Calculated properties

ordered Al0.75In0.25As (#215), under uniaxial strain of +1% in the [110] direction / GW (G₀W₀@PBE) / calculated min. direct gap: 1.798 eV